DFT results

PBE run on LiCuAg6O4 (C2), +2% biaxial strain in the (010) plane, other dimensions held (remark: doubtful: the cells may differ in a second way, such as a distortion that only some of them made, so their differences needn't come from the stated change) finished: mean distance to the nearest neighbour = 2.120 Å, shortest distance from O to its first shell of neighbours = 2.054 Å, longest distance from O to its first shell of neighbours = 2.243 Å